DFT results

formula; theory; remark; result
one F atom on free-standing graphene with a divacancy whose 4 rim atoms are replaced by O; RPBE-D3(0) on r2SCAN+rVV10 geometries; "r2SCAN+rVV10 missed the one such barrier measured; the atom probably desorbs more easily than it passes; partly strain, at r2SCAN+rVV10's lattice constant"; energy barrier for passing through the sheet from the landing site 4.35 eV
one Ca atom on suspended single-layer 1H-MoSe2 with a vacancy cluster of one Mo plus its six nearest-neighbour Se atoms; HSE06+rVV10 on r2SCAN+rVV10 geometries; "not checked against measurements; the empty opening is metastable; assumes that the spin changes freely; leaving the opening costs more"; energy barrier for passing through the monolayer from the landing site 0.20 eV
one Sb atom on free-standing monolayer 1H-MoTe2 with one Mo vacancy; rev-vdW-DF2 on r2SCAN+rVV10 geometries; "not checked against measurements; a trap on the path costs more to leave; leaving the opening costs more"; energy barrier for passing through the monolayer from the landing site 0.95 eV
lone K atom on free-standing trigonal-prismatic (1H) monolayer MoS2 with two O replacing the stacked S pair of one column; r2SCAN+rVV10; not checked against measurements; energy barrier for passing through the monolayer from the landing site 9.48 eV
single Hf atom on suspended h-BN monolayer with a tetravacancy centred on one N whose 6 edge atoms are substituted by O; HSE06+rVV10 on r2SCAN+rVV10 geometries; "not checked against measurements; assumes that the spin changes freely"; energy barrier for passing through the monolayer from the landing site 0.48 eV
one Sc atom on free-standing graphene with a divacancy whose 4 rim atoms are replaced by N and O in turn; RPBE on r2SCAN+rVV10 geometries; "not checked against measurements; leaving the opening costs more"; energy barrier for passing through the monolayer from the landing site 0.73 eV
one Fe atom on free-standing monolayer 1T-HfS2 with two S vacancies, one in each face and as close as they can be; HSE06+rVV10 on r2SCAN+rVV10 geometries; not checked against measurements; energy barrier for passing through the monolayer from the landing site 1.68 eV
single Sc atom on free-standing ML 1T-HfS2 with a top-bottom S vacancy pair at the shortest possible separation; r2SCAN+rVV10; not checked against measurements; energy barrier for passing through the monolayer from the landing site 1.81 eV
one Hf atom on free-standing monolayer 1H-MoTe2 with two Te vacancies, one in each face and as close as they can be; RPBE on r2SCAN+rVV10 geometries; "not checked against measurements; the saddle is unconfirmed; a trap on the path costs more to leave; leaving the opening costs more"; energy barrier for passing through the monolayer from the landing site 0.84 eV
one Cs atom on a substrate-free 1T-TiS2 single layer with an isolated S vacancy in the upper atomic plane of S; rev-vdW-DF2 on r2SCAN+rVV10 geometries; not checked against measurements; "penetration barrier from above, relative to the landing site 5.90 eV; penetration barrier from below, relative to the landing site 5.79 eV"
Ta adatom on a free-standing 1H-MoS2 monolayer with a single top-side S vacancy, biaxially stretched by 4%; rev-vdW-DF2 on r2SCAN+rVV10 geometries; "not checked against measurements; from below, a trap on the path costs more to leave; leaving the opening costs more"; "penetration barrier from above, relative to the landing site 2.32 eV; penetration barrier from below, relative to the landing site 0.39 eV"
one Br atom on free-standing monolayer h-BN with a four-atom hole (one B and its three neighbours); HSE06-D3(BJ) on r2SCAN+rVV10 geometries; "r2SCAN+rVV10 missed the one such barrier measured; bonds of the sheet break open; partly strain, at r2SCAN+rVV10's lattice constant"; "energy barrier for passing through the sheet from the landing site 1.34 eV; energy of the penetration transition state with respect to the isolated atom -0.33 eV; energy relative to ½ Br2 at the transition state for passing through 0.82 eV; relative energy of the penetration transition state, pristine-sheet adatom reference 0.10 eV"
free-standing graphene membrane with a 21.8° 5-7 tilt grain boundary and one Se atom; RPBE-D3(0) on r2SCAN+rVV10 geometries; "r2SCAN+rVV10 missed the one such barrier measured; bonds of the sheet break open; the atom probably desorbs more easily than it passes; partly strain, at r2SCAN+rVV10's lattice constant"; energy barrier for passing through the sheet from the landing site 6.32 eV
isolated Re atom on substrate-free 1H-WSe2 single layer with two side-by-side through-thickness Se divacancies; r2SCAN+rVV10; "not checked against measurements; leaving the opening costs more"; energy barrier for passing through the monolayer from the landing site 0.64 eV
one Sr atom on free-standing graphene with a six-atom hole (one ring) whose 6 rim atoms each carry one F; rev-vdW-DF2 on r2SCAN+rVV10 geometries; "not checked against measurements; a trap on the path costs more to leave; leaving the opening costs more"; energy barrier for passing through the monolayer from the landing site 0.19 eV